First-principles data

crystal & symmetry & case & theory & remark & result \\
\hline
Au2In & Cmc21, #36 & - & PET-OMat-S (machine-learned potential) & doubtful: it relaxed to a cell whose proportions differ from the given one's by over 8% & volume 20.8 Å³ per atom \\
PdSrTe & P-6m2, #187 & - & rev-vdW-DF2 & - & bulk modulus 57 GPa \\
CSi2Sn5 & P3m1, #156 & at a pressure of 8 GPa & DFT (r2SCAN) & - & change in volume -10.21 % \\
B2CaS6Si & P1, #1 & - & vdW-DF3-opt1 & - & volume 17.7 Å³ per atom \\